{"compound": "rhombohedral tantalum disulfide", "space_group": "#166", "method": "r2SCAN+rVV10", "cell length a [angstrom]": 3.366, "unit-cell edge length c [angstrom]": 36.09, "measured": "a = 3.335, c = 35.85 Å (6R)"}
{"compound": "tetragonal TiIr8(110)", "space_group": "#139", "system": "film thickness 11.5 Å", "method": "PBEsol", "surface energy [J/m²]": 3.14}